First-principles data

crystal; system; theory; remark; σ_surf along the 6.37 Å cell vector (tension-positive convention) [N/m]; in-plane surface stress normal to the 6.37 Å lattice vector (positive = tensile) [N/m]; absolute shear surface stress along the 6.37 Å lattice vector [N/m]
free-standing wurtzite (P6_3mc) GaN(0001) slab with 3 cation layers; cell: 2×2, cell area: 35 Å², adsorbates per cell: 3 × (F⁻ on positive face + H⁺ on negative face); r2SCAN+rVV10; not checked against measurements; 1.14; 1.16; 0.01